| Crystal | Space group | Theory | Remark | Highest-frequency Γ mode without LO–TO splitting [cm^-1] |
|---|---|---|---|---|
| scandium sesquitelluride | P21/m | SevenNet-l3i5 (machine-learned potential) | without LO-TO splitting | 247 |